| compound | space group | functional | heat of formation [eV atom⁻¹] |
|---|---|---|---|
| rhombohedral BaSnRuO5 | R3m | r2SCAN | -1.94 |
| trigonal CoPt2Te4 | P-3m1 | r2SCAN+rVV10 | -0.23 |
| orthorhombic SrZnO2 | Cmcm | r2SCAN+U | -2.25 |
| cubic LuHfCo4 | F-43m | r2SCAN | -0.21 |
| monoclinic AlRuO3 | C2/m | r2SCAN | -2.02 |
| monoclinic BaSr2Mn2Si4O14 | C2 | r2SCAN+U | -3.05 |
| Li2Ru2Si2B | I4/mmm | r2SCAN | -0.25 |
| rhombohedral ZnScO | R-3 | r2SCAN | -2.23 |